Computed values

[r²SCAN+rVV10] RbPaS3 (Pm-3m): crystal density = 4.77 g/cm^3, energy relative to competing phases = -56 meV atom⁻¹, E_coh = 5.19 eV atom⁻¹
[DFT-r2SCAN] RbAuF4 (I4/mcm, tetragonal): crystal density = 5.22 g/cm^3, energy relative to competing phases = -116 meV atom⁻¹; vs experiment: density 5.25 g/cm³ (KBrF4 type, powder, X-ray density)
[DFT-r2SCAN] SrScAlO4 (Pnma, orthorhombic): crystal density = 3.77 g/cm^3, energy relative to competing phases = 33 meV atom⁻¹, E_coh = 6.42 eV atom⁻¹
[DFT-r2SCAN] CaNi3P2 (P-3m1): crystal density = 5.52 g/cm^3, E_coh = 4.56 eV atom⁻¹, total density of states (TDOS) at E_F = 0.483 per eV per atom
[r²SCAN+U] LiFeAsO4 (Imma, orthorhombic): crystal density = 4.71 g/cm^3
[DFT-PBE] RhIr2Si2 (P-3m1, trigonal), non-spin-polarized: crystal density = 12.62 g/cm^3, E_coh = 6.60 eV atom⁻¹, total density of states (TDOS) at E_F = 0.22 per eV per atom
[DFT-r2SCAN] YNiPt2 (P6_3/mmc, hexagonal): crystal density = 12.32 g/cm^3, E_coh = 5.80 eV atom⁻¹, total density of states (TDOS) at E_F = 0.61 per eV per atom
[DFT-r2SCAN] K2CuIO6 (R3, rhombohedral): crystal density = 4.19 g/cm^3, energy relative to competing phases = 25 meV atom⁻¹, E_coh = 3.34 eV atom⁻¹
[DFT-r2SCAN] Rb2Li2SiO4 (P-1): crystal density = 3.60 g/cm^3, energy relative to competing phases = -18 meV atom⁻¹, E_coh = 4.69 eV atom⁻¹
[DFT-PBE] double perovskite La2CoTiO6: crystal density = 6.39 g/cm^3, energy relative to competing phases = 74 meV atom⁻¹, E_coh = 6.58 eV atom⁻¹
[DFT-PBEsol] ScNi4Rh (F-43m, cubic): crystal density = 8.64 g/cm^3, total density of states (TDOS) at E_F = 1.26 per eV per atom
[r²SCAN+rVV10] Cs2PbO3 (Cmcm, orthorhombic): crystal density = 6.53 g/cm^3, energy relative to competing phases = -70 meV atom⁻¹, E_coh = 3.63 eV atom⁻¹
[DFT-r2SCAN] FeCo2Ge2 (P-6m2, hexagonal): crystal density = 7.89 g/cm^3, E_coh = 4.31 eV atom⁻¹, total density of states (TDOS) at E_F = 0.725 per eV per atom
[DFT-r2SCAN] Th3Pt3Bi4 (R3m, rhombohedral): crystal density = 11.37 g/cm^3, energy relative to competing phases = 256 meV atom⁻¹, E_coh = 5.18 eV atom⁻¹
[r²SCAN+U] Fe5O8 (P-1, triclinic): crystal density = 5.08 g/cm^3, energy relative to competing phases = 77 meV atom⁻¹
[r²SCAN+U] KV2F7 (I4/mmm, tetragonal): crystal density = 3.72 g/cm^3, energy relative to competing phases = 98 meV atom⁻¹
[r²SCAN+U+rVV10] NaAg4Mn2Cl12 (P-1, triclinic): crystal density = 3.73 g/cm^3, energy relative to competing phases = 36 meV atom⁻¹
[DFT-PBE] Y2Co17 (R-3m, rhombohedral): crystal density = 8.13 g/cm^3, energy relative to competing phases = -22 meV atom⁻¹, E_coh = 5.03 eV atom⁻¹, total density of states (TDOS) at E_F = 1.10 per eV per atom; vs experiment: Y2Co17 (Th2Ni17 type, P63/mmc): density 8.003 g/cm³ (X-ray density)
[DFT-r2SCAN] LiCuGe (P4/nmm, tetragonal): crystal density = 5.03 g/cm^3, E_coh = 3.26 eV atom⁻¹, total density of states (TDOS) at E_F = 0.406 per eV per atom
[r²SCAN+D4] Bi5Se2S3I5 (Cm, monoclinic): crystal density = 6.08 g/cm^3, energy relative to competing phases = 25 meV atom⁻¹
[r²SCAN+rVV10] Rb2AgNbSe4 (Fddd, orthorhombic): crystal density = 4.52 g/cm^3, energy relative to competing phases = -26 meV atom⁻¹, E_coh = 3.88 eV atom⁻¹
[DFT-r2SCAN] ThB2 (P6/mmm, hexagonal): crystal density = 10.32 g/cm^3, energy relative to competing phases = 60 meV atom⁻¹, E_coh = 6.59 eV atom⁻¹, total density of states (TDOS) at E_F = 0.24 per eV per atom
[r²SCAN+U] CuCr2F8 (P2_1/c, monoclinic): crystal density = 3.81 g/cm^3, energy relative to competing phases = 25 meV atom⁻¹
[DFT-r2SCAN] A15 Nb3Pb: crystal density = 10.52 g/cm^3, E_coh = 5.50 eV atom⁻¹, total density of states (TDOS) at E_F = 1.49 per eV per atom